Simulation summary

formula  symmetry  case  method  remark  result
NH2* dissociation to NH* + H* on Si-terminated IrSi(011) (cell axes ordered b < a < c)  -  -  rev-vdW-DF2  this method missed its lab check  E_a from the adsorbed reactant 1.59 eV
Cr–Sn pair (neutral atoms, isolated)  -  lowest electronic state obtained, classical binary collision, repulsive part of the potential only, tin on chromium at rest, incident energy in the lab frame  scalar-relativistic r2SCAN  not checked against measurements  nuclear stopping cross section at 328 eV 633 eV Å²; nuclear stopping cross section at 985 eV 1150 eV Å²; nuclear stopping cross section at 3283 eV 2000 eV Å²; nuclear stopping cross section at 9849 eV 3160 eV Å²
F_O defect in a-In-Ga-O (In/Ga = 1/5)  -  Fermi energy set to the CBM, with respect to ½F2 and ½O2  r2SCAN meta-GGA  a learned potential made the glass; not checked against measurements  site-to-site variation (standard deviation) of ΔH_f for the defect with charge +1 0.44 eV
wurtzite ZnO  P63mc  As on O's site, charge +1, spin 1, about C1 symmetry, nucleus: O with 4 Zn at 1.92 to 1.99 Å, 3.31 Å from the atom with the most spin  DD-PBE0 on HSE06 geometries  -  isotropic ¹⁷O hyperfine constant A_iso -7.68 MHz; ¹⁷O dipolar hyperfine coupling T (A∥ = a_iso + 2T) -4.13 MHz; ¹⁷O quadrupolar coupling constant C_Q -1.10 MHz; net spin within the atom's Voronoi cell 0.048 electrons
reaction Ru(EtCp)(dmpd)* + O* → Ru(CH3C(CH)CHC(CH2)CH3)(EtCp)* + OH* on Ru(10-15)  -  dmpd: 2,4-dimethylpentadienyl  harmonic transition-state theory on optB88-vdW//rev-vdW-DF2  the same calculation in rev-vdW-DF2 missed its lab check on barriers  log10 of the reverse rate constant in s⁻¹ at 300 °C, per site at unit coverages 1.8
amorphous phase of InGaZnO4 (270 K/ps quench)  -  O atom (bonded to 1 In and 3 Zn at 1.94 to 2.16 Å), pristine, quenched model 8  LAK on r2SCAN geometries  such values missed their lab check; a learned potential made the glass  electric quadrupole coupling constant C_Q of the O-17 nucleus 3.14 MHz
Ti at the Σ19 (331)[1-10] symmetric tilt grain boundary in fcc Cu  -  most stable site, one solute atom per 1.11 nm²  r2SCAN meta-GGA  -  d_min(Ti-Cu) at the Ti solute 2.56 Å; Ti solute charge from Bader analysis 1.41 e; volume of the Voronoi polyhedron around the Ti solute 12.7 Å^3
calcium monosilicide  #63  off-center O on Si's site  r2SCAN meta-GGA  not checked against measurements; a host atom left its site as it relaxed  E_f − E_f,min for O sites, Ca-rich limit bounded by zero native defect formation energy 0.00 eV; E_f − E_f,min for O sites, Si-rich limit bounded by zero native defect formation energy 2.03 eV; formation energy relative to the most stable O site, at the midpoint of the chemical potential range 0.74 eV
alpha-quartz SiO2  P3221  C on O's site next to interstitial Cu, charge -1, C1 symmetry, atom: the defect's C, with 3 Si as neighbours  HSE06 at r2SCAN's lattice  -  Einstein frequency along the stiffest axis (all other atoms fixed) 1057 cm⁻¹
a rearranged form of bare β-Si3N4(0001), after replacing 0.7 N per nm² by 3 Cl each  -  1.50 nm² cell  r2SCAN+rVV10  a rebuilt layer, which a real surface needn't reach  avg. Bader partial charge prior to modification, surface Si binding 1 added Cl 3.07 e; Q_Bader (mean, after modification) of surface Si bonded to 1 added Cl 3.16 e; average initial length of the Si–N back bonds left unbroken by the modification, for surface Si atoms that bond to 1 added Cl 1.768 Å; mean Si–N back-bond length after modification, intact back bonds of surface Si bonded to 1 added Cl 1.734 Å
SiGe (F-43m) with B on 0.926% of the Si sites (2.2×10²⁰ cm⁻³)  -  ordered alloy, periodic array of neutral dopants, at the undoped r2SCAN lattice, no spin-orbit coupling  r2SCAN meta-GGA  not checked against measurements  penetration of the Fermi level into the valence band 0.136 eV; conduction band minimum relative to the Fermi level 0.902 eV
tetragonal (P42/nmc) Hf0.5Zr0.5O2 doped with Si on 6.25% of the cation sites, plus uncompensated vacancies on 1.56% of the O sites  -  σ = 0, single SQS configuration, Hf15Zr15Si2O63  DFT (PBEsol)  not checked against measurements; the tetragonal cell is distorted, and is tetragonal only on average; the cell is held, and may deform if free  mean optical dielectric constant 5.47
hcp Zr (30-34)[1-210] symmetric tilt grain boundary  -  -  r2SCAN meta-GGA  r2SCAN puts another bulk phase lower; may depend on the cell's size  maximum interstitial hole radius (hole center to nearest nucleus) 2.29 Å
gaseous AlI3⁺  -  doublet, cation of: aluminium triiodide  ωB97X-D3(BJ)  -  shortest centre–ligand Al–I bond distance 2.359 Å; max. central atom-ligand distance d(Al-I) 2.470 Å; smallest ∠(I–Al–I) 82 deg; max. bond angle I-Al-I 139 deg
amorphous In-Zn oxide (In:Zn = 1:2)  -  In atom (bonded to 6 O; 3.66 Å from the defect) at an O vacancy (charge +2; the missing O was bonded to 1 In and 3 Zn; nearest metals Zn at 2.0 Å, Zn at 2.2 Å, In at 2.4 Å, Zn at 2.7 Å and Zn at 3.3 Å)  r2SCAN meta-GGA  not checked against measurements; a learned potential made the glass; includes a lasting rearrangement of the glass; without the cell's charged background, about 0.2 eV higher per unit of positive charge; with the core hole its sign may differ  initial-state In 1s core-level binding energy shift relative to the In average in the defect-free film -0.28 eV; initial-state In 1s core-level shift (CLS) from the same atom's binding energy in the pristine structure -0.28 eV
Sr and Si co-doped wurtzite AlN (8.33% and 8.33% of cation sites, respectively)  -  σ = 0, single SQS configuration, Al40Sr4Si4N48  r2SCAN meta-GGA  not checked against measurements  unit-cell dimension a 3.159 Å; unit-cell edge c 5.083 Å
isolated Ru adatom on O-covered W(110) (0.5 ML O in threefold hollows, 2×1 structure)  -  -  r2SCAN+rVV10  the adatom is metastable, as it's lower once it enters or rearranges the surface  shortest adatom–W bond length at the global-minimum site 2.29 Å; height above the topmost atom of the clean surface at the most stable adsorption site 0.60 Å; Bader charge at the most stable site -0.36 e; magnitude of the adatom's Hirshfeld magnetic moment (spin only) at the lowest-energy site 0.00 μ_B
wurtzite GaN doped with 16.7% Y on the cation sites  -  (0001) film, +3% biaxial strain, one Ga40Y8N48 SQS, lowest-barrier unconstrained switching path found, 48 f.u.  r2SCAN meta-GGA  not checked against measurements  activation barrier for ferroelectric switching 72.5 meV per formula unit
Σ89 (994)[1-10] symmetric tilt grain boundary in bcc Mo  -  -  DFT (PBEsol)  not checked against measurements  work of separation into two free surfaces 4.55 J/m²
freestanding HfO2 membrane with (-111) faces and 6 cation layers, derived from the monoclinic P21/c polymorph  -  bare, doped with 1 Ta for Hf and 1 N for O per 44 Å² cell, dopants in the outermost cation layer  one-shot HSE06 on r2SCAN+rVV10 orbitals and geometries  not checked against measurements  solution energy (taking up monoclinic TaON and giving off monoclinic HfO2) 0.065 eV per Ta
titanium disilicide  #70  Cr incorporated on the Si sublattice, a < b < c  RPBE  not checked against measurements; it's magnetic in only some functionals  E_f − E_f,min for Cr sites, Ti-rich limit bounded by zero native defect formation energy 0.00 eV; E_f − E_f,min for Cr sites, Si-rich limit bounded by zero native defect formation energy 5.05 eV; formation energy relative to the most stable Cr site, at the midpoint of the chemical potential range 2.52 eV
Re at the coincidence interface of Mo(110) with Ta-terminated WC-type TaN(0001)  -  one solute atom per 1.05 nm², matched at 15:14 surface cells, rotated by 0.4°, TaN strained by 1.4% and -0.7%  r2SCAN meta-GGA  not checked against measurements; an idealized interface, with no sites tried inside the TaN; the host has moments that may be an artifact  free-surface segregation energy of a solute from a substitutional site in bulk Mo to the Mo fracture surface (negative if bound) -0.01 eV
gas-phase ion-pair formation e⁻ + Ti(SiMe3)Cl3 → Ti(SiMe3)Cl2⁺ (rearranged) + Cl⁻ + e⁻  -  -  ωB97M-V//ωB97X-D3(BJ)  not checked against measurements; a ground state's spin is unsure  minimum energy thermochemically required for the reaction at 0 K 7.35 eV
Ni2Al3  #164  off-center F on Ni's site  r2SCAN meta-GGA  not checked against measurements  E_f − E_f,min for F sites, Ni-rich limit bounded by zero native defect formation energy 0.00 eV; E_f − E_f,min for F sites, Al-rich limit bounded by zero native defect formation energy 0.00 eV; formation energy relative to the most stable F site, at the midpoint of the chemical potential range 0.00 eV